DFT results

CaF2-type nickel disilicide, -2.25% biaxial strain in the (110) plane | optB86b-vdW (remark: without LO-TO splitting) | top zone-centre optical mode: 352 cm^-1
rhombohedral CdHgSTe (R3m), -1.2% biaxial strain in the (10-10) plane | r²SCAN | strain energy per atom: 1.622 meV atom⁻¹ | mean biaxial stress (tension positive): -0.755 GPa
TaV2W3 (Amm2), on the lattice of TaNb2W3 | r²SCAN | calculated electronic band gap: 0.00 eV
hexagonal Cr5Ta (P6/mmm) | HSE06 | lowest optical phonon frequency at Γ (imaginary shown as negative): 102.8 cm^-1
cubic double perovskite strontium aluminum tantalate | PET-OMat-S+D3(BJ) (machine-learned potential) | atomic volume: 11.9 Å^3/atom
rhombohedral B2PSb (R3m) | HSE06 | calculated direct gap E_g,dir: 2.256 eV
hexagonal Sc2S (P6_3/mmc) | r²SCAN | product of resistivity and electron mean free path along the c direction: 7.672 10⁻¹⁶ Ω m²
MgZnTe2 (I-42d), +0.5% biaxial strain in the (110) plane | HSEsol+SOC | calculated electronic band gap: 2.38 eV
tetragonal Sc8CuRuRh2 (I4/mmm) | PBEsol | c33: 70.11 GPa | c44: 45.12 GPa | Poisson's ratio ν_H in the Hill approximation: 0.349 | longitudinal sound velocity v_l (polycrystalline): 4.582 km s⁻¹ | shear sound speed (polycrystalline): 2.206 km s⁻¹ | Debye temperature from elastic constants: 275.7 K
orthorhombic Bi2SO6 (Ccce) | HSE06 | calculated electronic band gap: 3.74 eV
Ti2WPd (P4/mmm) | r²SCAN | resistivity–mean free path product in the basal plane: 9.076 10⁻¹⁶ Ω m² | product of resistivity and electron mean free path along the c direction: 19.63 10⁻¹⁶ Ω m²
TiAu5 (P-62m), on the lattice of ScAu5 | r²SCAN | orientationally averaged unscreened plasma frequency: 4.499 eV | intraband plasma frequency ω_p (E ∥ ab): 4.483 eV | free-carrier plasma energy in the c direction: 4.530 eV | direction-averaged ρλ: 11.35 10⁻¹⁶ Ω m² | resistivity–mean free path product in the basal plane: 11.88 10⁻¹⁶ Ω m² | product of resistivity and electron mean free path along the c direction: 10.41 10⁻¹⁶ Ω m²
γ-tellurium(IV) oxide, +4.5% shear strain between [010] and [001] | mBJ | calculated electronic band gap: 3.94 eV [experimental value: unstrained TeO2 (amorphous): optical gap 3.79 eV (bulk glass)]
aluminium nitride, +3.38% shear strain between [0001] and [11-20] | r²SCAN | strain energy per atom: 4.572 meV atom⁻¹ | shear stress component: 4.162 GPa
orthorhombic LuAl2GaN4 (Pmm2) | PET-MAD-S 1.6 (machine-learned potential) | G_Hill: 80.38 GPa | Young's modulus (Voigt–Reuss–Hill average): 209.8 GPa | Poisson's ratio ν_H in the Hill approximation: 0.305 | longitudinal sound velocity v_l (polycrystalline): 6.833 km s⁻¹ | shear sound speed (polycrystalline): 3.618 km s⁻¹ | Debye temperature from elastic constants: 526.0 K
AgHg2GaS4 (I-42m), +2% biaxial strain in the (001) plane | PBEsol | atomic volume: 23.3 Å^3/atom
tetragonal Ti4C3N (P4/mmm) | r²SCAN | electron-phonon resistivity at 300 K: 15.7 μΩ·cm
SnGe3Si6 (R3m), +2.4% biaxial strain in the (0001) plane | r2SCAN0 | calculated direct gap E_g,dir: 1.419 eV | strain energy per atom: 15.79 meV atom⁻¹ | mean biaxial stress (tension positive): 4.612 GPa
TiPtAuCu (I-4m2) | PET-MAD-S 1.6 (machine-learned potential) | heat of formation: -0.52 eV/atom
orthorhombic Mg2Pd2Al (Immm), +0.5% uniaxial strain along [001] | LDA | calculated electronic band gap: 0.00 eV
Sc5AuS8 (F-43m), on the lattice of Sc5AgS8 | r2SCAN+SOC | calculated electronic band gap: 1.09 eV
monoclinic RbK2TlBr4 (P2/m) | HSE06 | bulk modulus B: 14 GPa
monoclinic AgIn2Ga3S4Se4 (P2) | PET-OMat-S (machine-learned potential) | shear sound speed (polycrystalline): 1.916 km s⁻¹ | Debye temperature from elastic constants: 214.9 K
monoclinic Sn3Ge3SeSTe4 (Cm) | r²SCAN (remark: doubtful) | CBM effective mass: 0.25 m_0